DFT results

We ran DFT (r2SCAN) on TiCrB3 (space group Cmcm, no. 63) (spin-paired calculation) and found that its enthalpy of formation is -0.78 eV per atom.
We ran DFT (r2SCAN) on Ca2RuIn (space group R3m) and found that its net magnetization is 0.01 μ_B/atom.
We ran DFT (r2SCAN) on Hf2Ti3Co2Pd13 (space group P4/mmm) (remark: the magnetic order is undecided) and found that its maximum local magnetic moment is 1.08 Bohr magnetons, its abs((N_↑ − N_↓)/(N_↑ + N_↓)) at E_F is 64 % and its energy of the lowest non-ferromagnetic order relative to the ferromagnetic state is 0.0 meV per magnetic atom.
When CaNb6Ga (space group Cmcm, no. 63) is calculated with DFT (r2SCAN), the enthalpy of formation is -0.10 eV per atom.
When Ag2MgGeS4 (space group Pmn2_1, no. 31) is calculated with DFT (r2SCAN), the volume per atom is 22.4 Å³/atom.
We ran DFT (r2SCAN) on LiIn2RuO6 (space group R3, no. 146) and found that its maximum local magnetic moment is 1.53 Bohr magnetons, its magnetization is 0.00 T and its energy of the lowest non-ferromagnetic order relative to the ferromagnetic state is -22 meV per magnetic atom.
When Ti2FeCoSi (space group C2/m, no. 12) is calculated with DFT (r2SCAN) (remark: the magnetic order is undecided), the net magnetization is 0.24 μ_B/atom.
We ran r2SCAN+rVV10 on VMoS4F (space group P1, no. 1) and found that its mass per unit volume is 3.98 g cm⁻³, its energy relative to competing phases is 72 meV per atom, its cohesive energy per atom is 4.74 eV per atom and its density of states at the Fermi energy is 0.19 per eV per atom.